Q: What does r²SCAN give for In3SnSi4O14 (P2)?
A: The volume is 12.1 Å3/atom.